1. orthorhombic Ge1 Sc1 Se3 in No. 36: r2SCAN+rVV10 atomic volume 23.9 Å³ per atom